DFT results

At the r²SCAN level, PbCdSn2Se4 (P2/m) (+0.75% uniaxial strain along [100]) shows a length of lattice vector a of 7.356 Å, a unit-cell parameter b of 4.228 Å, a unit-cell parameter c of 7.327 Å, a crystallographic density D$_{x}$ of 6.750 g/cm³, an average nearest-neighbor distance of 2.962 Å and a minimum first-shell distance around Sn of 2.960 Å.
According to r²SCAN, In$_{5}$GaAl$_{2}$O$_{12}$ (P1) (+3% biaxial strain parallel to (100)) has a length of lattice vector a of 5.920 Å, a unit-cell parameter b of 6.302 Å, a unit-cell parameter c of 6.332 Å, a crystallographic density D$_{x}$ of 6.260 g/cm³, an average nearest-neighbor distance of 1.974 Å and a minimum first-shell distance around O of 1.875 Å.
At the r²SCAN level, MgCd$_{2}$Hg$_{2}$S$_{5}$ (Imm2) shows a length of lattice vector a of 4.147 Å, a unit-cell parameter b of 4.149 Å, a unit-cell parameter c of 29.13 Å, a crystallographic density D$_{x}$ of 5.370 g/cm³ and an average nearest-neighbor distance of 2.523 Å.
According to r²SCAN, FrLuSe2 (R-3m) (+0.8% biaxial strain in the (10-10) plane) has a length of lattice vector a of 4.169 Å, a unit-cell parameter c of 25.70 Å, a crystallographic density D$_{x}$ of 7.116 g/cm³, an average nearest-neighbor distance of 3.050 Å, a minimum first-shell distance around Lu of 2.844 Å and a longest Lu–neighbour distance in the first coordination sphere of 2.857 Å.
At the r²SCAN level, Mo$_{2}$Sn$_{3}$Sb (Fmm2) shows a length of lattice vector a of 5.495 Å, a unit-cell parameter b of 9.438 Å, a unit-cell parameter c of 9.595 Å, a crystallographic density D$_{x}$ of 8.941 g/cm³ and an average nearest-neighbor distance of 2.842 Å.
At the r²SCAN level, Ag$_{2}$SnPbBr$_{6}$ (Cm) (+1% biaxial strain parallel to (001)) shows a length of lattice vector a of 12.16 Å, a unit-cell parameter b of 8.986 Å, a unit-cell parameter c of 7.847 Å, a crystallographic density D$_{x}$ of 4.560 g/cm³, an average nearest-neighbor distance of 2.741 Å and a minimum first-shell distance around Br of 2.639 Å.
At the HSE level, Cs$_{3}$ClBr$_{2}$ (P$\bar{3}$m1) shows a length of lattice vector a of 5.122 Å, a unit-cell parameter c of 12.56 Å, a crystallographic density D$_{x}$ of 3.456 g/cm³ and an average nearest-neighbor distance of 3.606 Å.
At the r²SCAN level, V$_{2}$S$_{3}$ (R$\bar{3}$c) (P = 4 GPa) shows a length of lattice vector a of 5.619 Å, a unit-cell parameter c of 16.57 Å, a crystallographic density D$_{x}$ of 4.356 g/cm³ and an average nearest-neighbor distance of 2.307 Å. As measured, V2S3 (phase not stated) at ambient pressure has a density of 4.7 g/cm³ (288 to 298 K).
At the r²SCAN level, Sn$_{5}$Ge$_{4}$Si (Imm2) (P = 6 GPa) shows a length of lattice vector a of 4.181 Å, a unit-cell parameter b of 4.183 Å, a unit-cell parameter c of 29.70 Å, a crystallographic density D$_{x}$ of 5.832 g/cm³, an average nearest-neighbor distance of 2.538 Å and a minimum first-shell distance around Sn of 2.568 Å.
According to r²SCAN, Ca$_{2}$Au (Cmce) (uniaxially strained by -1% along [100]) has a length of lattice vector a of 4.392 Å, a unit-cell parameter b of 7.060 Å, a unit-cell parameter c of 13.19 Å, a crystallographic density D$_{x}$ of 4.503 g/cm³, an average nearest-neighbor distance of 2.926 Å and a minimum first-shell distance around Ca of 2.926 Å.
At the r²SCAN level, Ta$_{3}$Cu$_{2}$ (I4/mmm) (P = 4 GPa) shows a length of lattice vector a of 3.238 Å, a unit-cell parameter c of 14.55 Å, a crystallographic density D$_{x}$ of 14.58 g/cm³, an average nearest-neighbor distance of 2.656 Å and an average distance from the Ta site to its first coordination shell of 2.910 Å.
At the r²SCAN level, Ir$_{5}$Pt (Cmmm) shows a length of lattice vector a of 3.855 Å, a unit-cell parameter b of 11.61 Å, a unit-cell parameter c of 3.855 Å, a crystallographic density D$_{x}$ of 22.25 g/cm³, an average nearest-neighbor distance of 2.690 Å and a minimum first-shell distance around Ir of 2.663 Å.
At the r²SCAN level, Ti$_{2}$Ga (I4/mmm) shows a length of lattice vector a of 3.186 Å, a unit-cell parameter c of 9.561 Å, a crystallographic density D$_{x}$ of 5.662 g/cm³ and an average nearest-neighbor distance of 2.746 Å.
At the r²SCAN level, AgAu$_{2}$InSb$_{2}$ (P$\bar{4}$m2) shows a length of lattice vector a of 4.650 Å, a unit-cell parameter c of 6.613 Å, a crystallographic density D$_{x}$ of 9.987 g/cm³ and an average nearest-neighbor distance of 2.851 Å.
According to r²SCAN, CuAu-ordered InGaSb2 (P-4m2) has a length of lattice vector a of 4.478 Å, a unit-cell parameter c of 6.375 Å, a crystallographic density D$_{x}$ of 5.559 g/cm³ and an average nearest-neighbor distance of 2.718 Å.
At the HSE level, Be$_{2}$Ge$_{2}$P$_{3}$Sb (C2) shows a length of lattice vector a of 11.94 Å, a unit-cell parameter b of 5.344 Å, a unit-cell parameter c of 5.348 Å, a crystallographic density D$_{x}$ of 4.108 g/cm³, an average nearest-neighbor distance of 2.242 Å and a β (conventional cell) of 116.5 degrees.